First-principles data

formula	symmetry	method	E_f [eV atom⁻¹]
MgCdTeSe	R3m	HSE06+D3	-0.88
Y3SiN2	P63/mmc	r²SCAN	-1.45
orthorhombic Li₂MgZrO₄	Imm2	r2SCAN+rVV10	-2.99
monoclinic Gd₇TmMo₁₂O₄₈	Cm	r²SCAN	-2.70